First-principles data

1. bulk In2O3 (Ia-3), etch reaction 1/2 In2O3(s) + 3 HCl(g) + THF(g) → InCl3(THF)(g) + 1.5 H2O(g): rev-vdW-DF2//r2SCAN+rVV10 (remark: only r2SCAN+rVV10 has a lab check's verdict; the last uptake includes an O atom's return to its site) overall reaction energy per atom removed -1.36 eV
2. LaF3(0001), reaction La* + 3 F* + Sn(acac)2(g) → La vacancy + LaF2(acac)(g) + SnF(acac)(g) at a top La atom (originally bonded to 9 F), 1.33 nm² cell: RPBE//r2SCAN+rVV10 (remark: r2SCAN+rVV10 missed its lab check on which materials etch) overall reaction energy per atom removed 2.24 eV